* Al(dmap) adsorbed on Cu(111), dmap: 1-dimethylamino-2-propoxide: optB88-vdW//rev-vdW-DF2 (remark: the same calculation in rev-vdW-DF2 missed its lab check) ΔE_form, energy zero set by solid Al and CH4, H2O, NH3 and H2 gases 1.83 eV
* NH2 on N-precovered Ru(0001) (5.9 N/nm²), supercell area of 1.02 nm²: r2SCAN+rVV10//rev-vdW-DF2 (remark: the same calculation in rev-vdW-DF2 missed its lab check on clean surfaces) formation energy ΔEf with respect to gaseous NH3 and H2 -0.64 eV, change in adsorption energy relative to the clean surface (positive = weaker binding) 0.17 eV
* rhodium adatom on Rh(111) with preadsorbed oxygen at an areal density of 11.9 O atoms/nm², supercell area of 1.01 nm²: RPBE//rev-vdW-DF2 (remark: the same calculation in rev-vdW-DF2 missed its lab check on clean surfaces) formation energy relative to Rh(s) 1.08 eV, change in adsorption energy relative to the clean surface (positive = weaker binding) -0.28 eV
* BHOH/Mo(111) adsorption system: RPBE//rev-vdW-DF2 (remark: the same calculation in rev-vdW-DF2 missed its lab check) formation energy (gas-phase references: BH3, H2O, H2) -2.26 eV
* CH3C(C)O adsorbed on Si-terminated MnP-type RhSi(011) (axes b < a < c): r2SCAN+rVV10//rev-vdW-DF2 (remark: the same calculation in rev-vdW-DF2 missed its lab check) formation energy (gas-phase references: CH4, H2O, H2) 3.43 eV
* c-CH2CH2CHCHCH on RhAl(110) with mixed Al/Rh termination: optB88-vdW//rev-vdW-DF2 (remark: the same calculation in rev-vdW-DF2 missed its lab check) formation energy ΔEf with respect to gaseous CH4 and H2 4.30 eV
* CHNH2 on Si-terminated C54-TiSi2(111): optB88-vdW//rev-vdW-DF2 (remark: the same calculation in rev-vdW-DF2 missed its lab check) formation energy (gas-phase references: CH4, NH3, H2) 1.21 eV
* CoCl surface species on a CoSi2(111) slab with silicon termination: r2SCAN+rVV10//rev-vdW-DF2 (remark: the same calculation in rev-vdW-DF2 missed its lab check) reaction energy of formation from solid cobalt, gaseous HCl and gaseous H2 -1.05 eV
* N on O's site in amorphous InGaZnO4 (cooled at 270 K/ps), at an O site originally bonded to Ga at 1.89 Å, Zn at 2.04 Å, Zn at 2.04 Å, Zn at 2.10 Å, Fermi level at the conduction band minimum, against ½N2 and ½O2: HISS (remark: a learned potential made the glass; not checked against measurements, and a related check on crystals missed; a single hole may be bound too weakly; one site in one model; may include the glass's own relaxation) ΔEf (charge 0) 5.13 eV
* CH3C(CH)O adsorbed on Al/Co-terminated CoAl(110): rev-vdW-DF2 (remark: this method missed its lab check) formation energy (gas-phase references: CH4, H2O, H2) 2.22 eV
* atomic Ir adsorbed on Ir(111) precovered with 3.9 CO per nm², 1.03 nm² cell: RPBE//rev-vdW-DF2 (remark: the same calculation in rev-vdW-DF2 missed its lab check on clean surfaces) formation energy relative to Ir(s) 2.21 eV, change in adsorption energy relative to the clean surface (positive = weaker binding) 0.50 eV
* SiCH3 adsorbed on Si-terminated ZrSi2(021) (axes c < a < b): r2SCAN+rVV10//rev-vdW-DF2 (remark: the same calculation in rev-vdW-DF2 missed its lab check) formation energy (gas-phase references: CH4, SiH4, H2) -0.62 eV
* Cl at an interstitial site in amorphous In-Ga oxide (In:Ga = 1:2 at. ratio), averaged over sites, EF = CBM, ½Cl2 reference: HISS (remark: a learned potential made the glass; not checked against measurements) ΔEf (charge -1) -0.92 eV
* F on O's site in amorphous In-Ga-Zn oxide (In:Ga:Zn = 10:1:1), at an O site originally bonded to In at 2.07 Å, In at 2.10 Å, In at 2.16 Å, Fermi level at the conduction band minimum, against ½F2 and ½O2: r²SCAN (remark: a learned potential made the glass; not checked against measurements; one site in one model) ΔEf (charge +1) -1.75 eV
* Sc(cyclo[C(CH2)CHCHCHCH])(MeCp)2 adsorbed on Al/Sc-terminated Al3Sc(111): rev-vdW-DF2 (remark: this method missed its lab check; a bond is so stretched that an adsorbate may be little more than its pieces) reaction energy of formation from solid scandium, gaseous CH4 and gaseous H2 14.65 eV
* MoCl2 adsorbed on the Si-terminated (10-11) surface of hexagonal MoSi2: rev-vdW-DF2 (remark: this method missed its lab check; a bond is so stretched that an adsorbate may be little more than its pieces; some starts fell apart, so it may be short-lived) reaction energy of formation from solid molybdenum, gaseous HCl and gaseous H2 -1.98 eV
* O2 interstitial in amorphous In-Ga oxide with a cation ratio of In:Ga = 1:1, at a site beside a void where it rests at charge 0 as a triplet O2 molecule, with O bonded to In at 2.43 Å, and O bonded to In at 2.42 Å, Fermi level at the conduction band minimum, against O2 gas: DD-PBE0 (remark: a learned potential made the glass; not checked against measurements, and a related check on crystals missed; without dispersion; one site in one model) ΔEf (charge 0) 1.89 eV, ΔEf (charge -1) 0.55 eV, ΔEf (charge -2) 0.00 eV
* CH2CN surface species on a RuAl(100) slab with aluminum termination: rev-vdW-DF2 (remark: this method missed its lab check) formation energy (gas-phase references: CH4, NH3, H2) 2.14 eV
* SiHCl adsorbed on Si-terminated Mo3Si(110): r2SCAN+rVV10//rev-vdW-DF2 (remark: the same calculation in rev-vdW-DF2 missed its lab check; some starts fell apart, so it may be short-lived) formation energy (gas-phase references: SiH4, HCl, H2) -1.87 eV
* Nb(N(CH3)2)2* on Si-terminated NbSi2(10-12): rev-vdW-DF2 (remark: this method missed its lab check) formation energy w.r.t. Nb(s) + CH4(g) + NH3(g) + H2(g) 1.42 eV
* interstitial H near the a-SiO2/a-InGaZnO4 interface in structure model 2, 0.4 Å from interface 2 in a-SiO2, bonded to 1 O for q = +1 and to 1 Zn for q = -1, EF at the VBM of a-InGaZnO4, relative to H2 molecules: HSE (remark: one site in one model; its depth differs with its charge; not checked against measurements) ΔEf, charge state +1 -3.32 eV, ΔEf, charge state -1 3.44 eV
* Ta(CH3O)3(NH3) adsorbed on the nitrogen-terminated (10-11) face of epsilon-phase TaN: r2SCAN+rVV10//rev-vdW-DF2 (remark: the same calculation in rev-vdW-DF2 missed its lab check) ΔE_form, energy zero set by solid Ta and CH4, H2O, NH3 and H2 gases -3.00 eV
* interstitial O in amorphous In-Ga oxide (In:Ga = 1:5), at a site where it rests at charge 0 as a peroxide ion, with O bonded to Ga at 1.96 Å, Ga at 1.98 Å, and O bonded to In at 2.06 Å, In at 2.26 Å, Fermi level at the conduction band minimum, against ½O2: HISS (remark: a learned potential made the glass; not checked against measurements, and a related check on crystals missed; one site in one model) ΔEf (charge 0) 1.00 eV, ΔEf (charge -2) -2.78 eV
* F at an interstitial site in amorphous In-Zn oxide (In:Zn = 1:1 at. ratio), fluoride when the charge is -1, with F bonds of 2.10 Å to In, 2.44 Å to Zn and 2.45 Å to a second In, Fermi level at the CB minimum, μ_F taken from ½F2: r²SCAN (remark: a learned potential made the glass; not checked against measurements; one site in one model) ΔEf (charge -1) -3.16 eV
* CH3NH adsorbed on the N/Ti termination of TiN(100): r2SCAN+rVV10//rev-vdW-DF2 (remark: the same calculation in rev-vdW-DF2 missed its lab check) formation energy (gas-phase references: CH4, NH3, H2) 0.50 eV
* substitutional Cl at the O site in a-InGaZnO with In:Ga:Zn = 2:3:1, relative to half a molecule each of Cl2 and O2, electron chemical potential at the CBM, O site with original nearest neighbours Ga at 1.84, 1.85 Å and In at 2.16 Å: DD-PBE0 (remark: a learned potential made the glass; not checked against measurements; one site in one model; the ion has left its site, so it's more like an interstitial near a neutral vacancy) ΔEf (charge -1) 2.60 eV
* Co(CH3N(CH2)CH2CH2N(CH3)CH3)Cl2 adsorbed on Co/Si-terminated CoSi(100): rev-vdW-DF2 (remark: this method missed its lab check) ΔE_form, energy zero set by solid Co and CH4, NH3, HCl and H2 gases 2.09 eV
* interstitial O in amorphous Ga-Zn oxide (Ga:Zn = 5:1), at a site where it rests at charge 0 as a peroxide ion, with O bonded to Ga at 1.90 Å, Ga at 2.23 Å, Zn at 2.36 Å, and O bonded to Ga at 1.96 Å, Ga at 2.08 Å, Fermi level at the conduction band minimum, against ½O2: HISS (remark: a learned potential made the glass; not checked against measurements, and a related check on crystals missed; one site in one model) ΔEf (charge 0) 1.14 eV, ΔEf (charge -2) -3.39 eV
* NH2 adsorbed on Al/Ni-terminated NiAl(110): RPBE//rev-vdW-DF2 (remark: the same calculation in rev-vdW-DF2 missed its lab check) formation energy ΔEf with respect to gaseous NH3 and H2 0.02 eV
* AlCl2/Co(0001) adsorption system: RPBE//rev-vdW-DF2 (remark: the same calculation in rev-vdW-DF2 missed its lab check; some starts fell apart, so it may be short-lived) reaction energy of formation from solid aluminum, gaseous HCl and gaseous H2 -2.70 eV
* CH3CNHCH3 adsorbed on Ni/Si-terminated NiSi(111): rev-vdW-DF2 (remark: this method missed its lab check) formation energy (gas-phase references: CH4, NH3, H2) 1.62 eV
* interstitial O near the interface of amorphous Al2O3 on amorphous InGaZn4O7, 0.3 Å into the amorphous Al2O3 from interface 2, bonded to 1 Al + 1 O at charge 0, bonded to 2 Al + 1 Ga at charge -2, Fermi level at the VBM of amorphous InGaZn4O7, against O2 molecules: HISS (remark: one site in one model; not converged with the cell's size; not checked against measurements) ΔEf, charge state -1 3.10 eV, ΔEf, charge state -2 5.05 eV